Computed values

Calculations on a copper atom occupying a zinc lattice site in zincite (OZn) (charge +1, 2 unpaired electrons, no free-carrier scattering, averaged over directions) with HSE06 (partly with r2SCAN force constants) + T-matrix and Boltzmann transport (remark: the same calculation in r2SCAN missed its lab check on dopants that give free carriers; the defect's scattering is probably a little low; leaves out scattering by the defect's spin or reorientation; the change in the bonds probably reaches beyond the atoms calculated; from a small supercell, whose images affect the defect strongly) yield a defect concentration at which κ_latt(300 K) is 10% below its defect-free value of 1.8e+19 per cm³ and a defect concentration at which κ_latt(300 K) is 50% below its defect-free value of 2.5e+20 per cm³.
With r2SCAN + T-matrix and Boltzmann transport, we obtain for a strontium atom occupying an indium lattice site in zincblende InP (charge -1, no free-carrier scattering) (remark: this method missed its lab check on dopants that give free carriers; the defect's scattering is probably a little low) a defect concentration at which κ_latt(300 K) is 10% below its defect-free value of 7.1e+17 per cm³ and a defect concentration at which κ_latt(300 K) is 50% below its defect-free value of 2.3e+19 per cm³.